At the r2SCAN level, SnRuSe (P21/c) shows a Se 4p PDOS per atom integrated over occupied states of 4.2 and a mean energy of the filled selenium 4p states measured from the Fermi level of -4.17 eV.

At the r2SCAN level, La3CoCu2 (Pnma) shows a Cu 3d PDOS per atom integrated over occupied states of 9.7 and a mean energy of the filled copper 3d states measured from the Fermi level of -3.21 eV.